[PBE] Al3NiPt (P3m1, No. 156), (11-20)-plane biaxial strain: -1.5%: DOS near EF (about ±0.2 eV) = 0.206 states/eV per atom
[PET-OMat-S (machine-learned potential)] MoZrK2O6 (P4/mmm, No. 123): GH = 92.40 GPa, Young's modulus (Voigt–Reuss–Hill average) = 227.1 GPa, elastic constant C11 = 336.4 GPa, elastic constant C12 = 58.09 GPa, elastic constant C13 = 56.06 GPa, elastic constant C33 = 253.9 GPa
[LDA] Nb2Ti2CN3 (Pmmm, No. 47) (remark: doubtful: the k-mesh, or the interpolation on it, may be too coarse): DOS near EF (about ±0.2 eV) = 0.400 states/eV per atom
[PET-OMat-S+D3(BJ) (machine-learned potential)] TaNb2VO10 (Pm), -1.5% biaxial strain in the (001) plane: V/N = 13.6 A^3/atom
[PBE] FeCuCl4, 2D sheet, +0.5% in-plane biaxial strain: DOS near EF (about ±0.2 eV) = 0.579 states/eV per atom, spin polarization near EF = -97.43 %, maximum site-projected spin moment = 3.803 Bohr magnetons, strain energy per atom = 0.264 meV atom⁻¹, mean in-plane stress (σxx + σyy)/2 (negative in compression) = 0.228 N/m
[PBE+D3] Zn2STe (P3m1, No. 156): theoretical smallest valence-to-conduction band gap at the same k-point = 0.312 eV
[PBE] orthorhombic dinickel germanide, (010)-plane biaxial strain: -1.5%: DOS near EF (about ±0.4 eV) = 0.496 states/eV per atom, strain energy per atom = 3.487 meV atom⁻¹, mean in-plane normal stress in the tension-positive convention = -3.248 GPa
[r2SCAN] Ni2RuTiSi8 (P2/m, No. 10), pressure: 6 GPa: longest Ru–X distance (X = first-shell neighbor) = 2.647 Å, relative change in volume ΔV/V0 = -3.528 %